DFT results

We ran transition-state theory on rev-vdW-DF2//r2SCAN+rVV10 (no better than guessing on published processes) on the initial uptake of MoO2Cl2 after the inhibitor butylphosphonic acid (100 Pa; a layer with a one-molecule gap in each cell wherever it stays) on clean Mo(110) vs. amorphous HfO$_2$ with 6.7 OH/nm² (precursor pressure of 10 Pa) (remark: this method missed its lab check on sticking probabilities; first steps on ideal surfaces, not a film's selectivity; one patch of a glass that a learned potential made; the limits are for a further step that takes 1 s or no time; this approach missed its lab check on selectivity; uptake on HfO2 is rough) and found that its lower limit of log10 of the uptake rate on Mo(110) over that on HfO2 (250 °C) is -13.1 and its upper limit of log10 of the uptake rate on Mo(110) over that on HfO2 (250 °C) is -9.2.